DFT results

With the study of a defect (r2SCAN, against HSE06's band edges), we obtain for a B dopant on a Si site (B_{Si}) in BeCdSi2As4 (space group I-4) a dopant formation energy ΔEf at EF = E_VBM + Eg/2 of 0.60 eV.
With the study of a defect (r2SCAN, against HSE06's band edges), we obtain for a Be dopant on an Al site (Be_{Al}) in delafossite silver aluminium oxide (space group R-3m) a dopant formation energy ΔEf at EF = E_VBM + Eg/2 of 1.94 eV.
With the study of a defect (r2SCAN+rVV10, against HSE06's band edges), we obtain for Ga on Ge's site in ZnGe2S3 (space group Imm2) a dopant formation energy ΔEf at EF = E_VBM + Eg/2 of 1.28 eV.
Calculations on a Zn dopant on a Ga site (Zn_{Ga}) in LiGa2PN4 (space group I-4) with the study of a defect (r2SCAN, against HSE06's band edges) yield a dopant formation energy ΔEf at EF = E_VBM + Eg/2 of 0.69 eV.